Within ωB97M-V//ωB97X-D3(BJ), the gas-phase dissociative ionization e⁻ + SiF(OEt) → SiF + OEt⁺ (rearranged) + 2 e⁻ (remark: not checked against measurements) is found to have a thermochemical threshold E_th(0 K) of 11.25 eV.
Within RPBE//rev-vdW-DF2, the (101) surface plane of CuAl2 (I4/mcm, No. 140) (outer planes as cut: Al/Al/Cu/Al at depths of 0.0/1.2/1.5/1.9 Å, axes: 6.0 × 6.0 × 4.9 Å) (remark: not checked against measurements) is found to have a surface energy σ (at mid-range chemical potentials) of 0.95 J m-2.
Within PBEsol on HSE06 geometries, the model's 2 Si atoms bonded to three Si and one H in the Si in a stack of Al-doped HfO2/SiO2/Si(001) (remark: atoms' shifts narrowly missed their lab check; one small model of the interface; the frozen core made Si's shifts 12% too large in test molecules) is found to have an average initial-state binding-energy shift ΔE_B of the Si 2p level from its mean in the silicon interior of -0.32 eV, a lowest initial-state shift ΔE_B of the Si 2p level relative to its mean in the interior of the silicon of -0.32 eV and a highest Si 2p binding energy shift in the initial-state approximation, referenced to the average inside the silicon of -0.32 eV.
Within DFT-r2SCAN, Ga on Hf's site next to N on O's site in HfZrO4 (Pc) (polar orthorhombic phase, Hf and Zr in alternate (001) planes, charge +2, at a 4-fold site of O, C1 symmetry) is found to have an average distance between the defect N atom and 2 neighboring O atoms of 1.451 Å and a total magnetic moment (spin contribution) of 0 μ_B.
The reaction O-H* + Mo(NtBu)2(NMe2)2 → O-Mo(NtBu)2(NMe2)* + HNMe2 (Mo(NtBu)2(NMe2)2 = bis(tert-butylimido)bis(dimethylamido)molybdenum) at a full inhibitor layer of (dimethylamino)trimethylsilane (bound by SiMe3(NMe2) + H* → SiC3H9* + C2H7N; 2.7 per nm²), less one molecule per cell, on amorphous Al2O3 with 7.2 OH per nm² (1.11 nm² cell, gas at 10 Pa) was studied in transition-state theory on optB88-vdW//r²SCAN+rVV10 (remark: not checked against measurements; crowded by its periodic images; from a constrained structure, not a true saddle; one patch of a glass that a learned potential made; the slab has a lower form; the true top may be higher; with estimated vibrations), where its Arrhenius activation energy for reaction from the adsorbed state (250 °C) equals 0.91 eV and its base-10 logarithm of the unimolecular rate constant from the adsorbed state in s⁻¹ at 250 °C equals 1.4.
the gas-phase dissociative ionization e⁻ + GaCl3(CO) → GaCl2(CO) + Cl⁺ + 2 e⁻ was studied in ωB97M-V//ωB97X-D3(BJ) (remark: not checked against measurements), where its thermochemical threshold E_th(0 K) equals 17.23 eV.
Within DFT-HSE06, the Co_i–Ge_Si pair in c-Si (charge +1, spin 1, about C2v symmetry, nucleus: Si with 4 Si at 2.35 to 2.36 Å, 4.52 Å from the atom with the most spin, mean of 4 alike) is found to have a net spin within the atom's Voronoi cell of 0.006 electrons, an integrated s spin density inside the atomic PAW sphere of 0.001 electrons and a local p-channel spin population (PAW-sphere projection) of 0.003 electrons.
Ir at an W site in a-W2N (averaged over sites) was studied in RPBE on r²SCAN geometries (remark: not checked against measurements; a learned potential made the glass; some hops differ from the host atom's; sites were chosen for an easy hop of the host's atom), where its E_bind to an adjacent W vacancy (> 0 for attraction) equals 0.03 eV.
Within DFT-PBEsol, the band of the O-H stretch of weakly hydrogen-bonded OH bonded to Si (the higher in wavenumber of 2 such; one mode per cell) at the reacting site after the step Hf-O-H* + ZrCl4 → Hf-O-ZrCl3* + HCl (earlier: HfCl4 binds at O-H and loses Cl as HCl, then H2O replaces the grafted group's Cl with OH, releasing HCl (three times)) on Q³ α-cristobalite SiO2(101) surface (4.9 SiOH nm⁻²) (cell area 1.6 nm²) (remark: not checked against measurements; the product may have lower forms; rough, from few k-points) is found to have an IR band intensity per simulation cell (sum over both field directions parallel to the surface) of 500 km/mol.
Within r²SCAN+rVV10, a C atom (in CH3O3S, which has no bond to the surface; bonded to 3 H and S) of reacted MeSO3H (split into CH3O3S (with no bond to the surface) and H (on O)) on O-terminated TiN(111) (1 ML of O on the sites of the next N layer, with H on one third of the O atoms) (adsorbed at an areal density of 1.08/nm²) (remark: an idealized termination; other products may be lower) is found to have a bond length d(C-H) of 1.09 Å, a bond length d(C-S) of 1.76 Å and a vertical distance above the highest heavy atom of the adsorbate-free surface of 4.5 Å.
An O atom (neighbours In at 2.05 Å (which has 4 O), In at 2.07 Å (5 O), In at 2.11 Å (5 O); 2.75 Å from the defect) at an O vacancy (charge 0; the missing O was bonded to 3 In; nearest metals In at 1.9 Å, In at 2.5 Å, In at 2.5 Å, In at 3.1 Å and In at 3.3 Å) in a-InZnO (In:Zn = 5:1) was studied in r²SCAN ΔSCF (remark: not checked against measurements; a learned potential made the glass; it may ionize in a larger cell), where its O 1s BE shift vs. mean O BE of the defect-free film equals -0.35 eV.
Within rev-vdW-DF2, the Langmuir–Hinshelwood step F* + Si2H6* → SiH3SiH2* + HF* over silicon-terminated C49-TiSi2(021) (a < c < b cell) (remark: a lower path, on which other bonds change too, may exist) is found to have a length of the breaking Si-H bond in the transition state of 1.80 Å, a r(H···F) of the newly forming bond in the transition structure of 1.28 Å, a rigid-slab imaginary frequency at the first-order saddle point, given as a positive number of 897 1/cm, a Bader charge on the adsorbate in the transition state (net) of -0.44 e and a ZPE difference between transition state and initial state of -0.09 eV.
Within transition-state theory on r²SCAN-D4//PBE0-D3(BJ), the gas-phase reaction SnCl3(NiPr2) → SnHCl3 + iPrN=CMe2 (remark: not checked against measurements) is found to have a log10 of the high-pressure-limit unimolecular rate constant k∞ in s⁻¹ at 200 °C of -7.9, a log10 of the high-pressure-limit unimolecular rate constant k∞ in s⁻¹ at 300 °C of -4.2 and a log10 of the high-pressure-limit unimolecular rate constant k∞ in s⁻¹ at 400 °C of -1.6.
Within DFT-PBEsol, antimony cluster (n = 5) on a bare TaN(100) substrate in the distorted cubic phase (lowest-energy structure found, unreacted with the surface) (remark: the same calculation in r2SCAN+rVV10 missed its lab check; a larger cell may hold a lower, longer shape; a soft, vacancy-free slab, unlike the real crystal) is found to have an energy released per atom when isolated adatoms aggregate into the cluster (positive if exothermic) of 0.31 eV, a detachment energy of one atom to an isolated adatom of 0.03 eV, an E_b = (E_slab + n E_atom − E_cluster/slab)/n of 3.56 eV and a ΔE of fission into supported clusters of size 3 and 2 of 0.20 eV.
Within rev-vdW-DF2, CHCCHCHCHC adsorbed on Ir(111) is found to have a shortest C–Ir bond length between adsorbate and surface of 1.99 Å and a longest intra-adsorbate C-C bond length of 1.48 Å.
Al(CH3CH(CH2)CH3)3F adsorbed on Al-terminated Al3Ta(110) was studied in rev-vdW-DF2, where its shortest C–Al bond length between adsorbate and surface equals 2.55 Å, its shortest F–Al bond length between adsorbate and surface equals 1.83 Å, its longest Al–C bond in the adsorbed species equals 2.05 Å, its longest intra-adsorbate C-C bond length equals 1.54 Å and its d(Al–F) in the adsorbate equals 1.88 Å.